At the r2SCAN level, cubic BP in F-43m, #216 (stretched along [100], otherwise unconstrained) (remark: past the first instability in r2SCAN) shows a B-P bond length (most elongated bond of this type) under a tensile strain of 30% of 2.173 Å, a B-P bond length (most elongated bond of this type) under a tensile strain of 32.5% of 2.193 Å, a B-P bond length (most elongated bond of this type) under a tensile strain of 35% of 2.211 Å, a B-P bond length (most elongated bond of this type) under a tensile strain of 37.5% of 2.231 Å and a B-P bond length (most elongated bond of this type) under a tensile strain of 40% of 2.246 Å.